First-principles data

r²SCAN+U+rVV10 predicts that TiLiRb₂Br₆ in No. 12 has an energy above the convex hull of 0.0 meV atom⁻¹ and a density ρ of 3.95 g/cc. DFT-r2SCAN gives Mg2Pd4AuTe in R-3m a spectral width of the indefinite-permittivity range of 0.00 eV and an average imaginary part of the interband relative permittivity (800–2500 nm) of 31. DFT-r2SCAN gives Sr$_4$Pd$_3$Cu in Pmm2, no. 25 a volume of 27.5 A^3/atom. DFT-r2SCAN predicts that Mg5Rh6Te in Cmmm has an electric field gradient V$_{zz}$ at Te of -3.45 ×10²¹ V/m² and an EFG asymmetry (Te) of 0.04. DFT-r2SCAN predicts that Y$_3$Co$_4$Al$_{12}$ in P6$_3$/mmc, no. 194 has a DOS(E$_F$) of 0.28 per eV per atom. DFT-r2SCAN predicts that Sc$_2$ZrZn$_5$ in Amm2, no. 38 has a product of resistivity and electron mean free path along the least favourable axis of 26.3 ×10⁻¹⁶ Ω m². DFT-r2SCAN predicts that Nb$_5$GaP$_2$ in I4/mcm, no. 140 has a per-atom electron population of the occupied P(3p) states of 3.4 and a centroid of the occupied P 3p PDOS (E$_F$ = 0) of -5.31 eV. r²SCAN shifted to the HSE06 gap + spin-orbit coupling predicts that Na$_5$AmO$_6$ in C2/m, no. 12 has a long-wavelength refractive index of 1.86, an optical permittivity ε$_{opt}$ of 3.45, a n(589 nm) of 1.91, a Δn (long-wavelength limit) of 0.009, a Δn at 589 nm of 0.011 and an Abbe number (ν$_d$) of 25.